monoclinic ordered Ta$_{0.5}$Nb$_{0.5}$As (Pm) by r2SCAN => mean distance from the As site to its 5 nearest neighbours 2.583 Å